DFT results

Task: estimate the hybrid DFT (HSE06) result for F at the S position (F$_{S}$) in BiScS$_{3}$ (P2$_{1}$/m) (site 2e at 0.52 0.25 0.36).
Answer: transition level above valence band (+1/0) 1.80 eV and transition level below conduction band (+1/0) 0.01 eV